First-principles data

RPBE ΔSCF on r2SCAN+rVV10 geometries gives a surface Ni atom (bonded to 4 Si, and to Cl of the adsorbate; 0.2 Å above the adsorbate-free surface's top heavy atom) beside intact adsorbed TiCl4 on bare Pnma-NiSi(010) (shortest cell edge along b) (areal coverage of 0.89 per square nanometer) (remark: its lab check passed, but had no case like this; the thin slab distorts; the surface is metastable, as it has a lower form; may be in another magnetic state; at best metastable, as a reacted form is lower) an E<sub>B</sub>(Ni 2p3/2) − E<sub>B</sub>(substrate Ni 2p3/2) of -0.73 eV.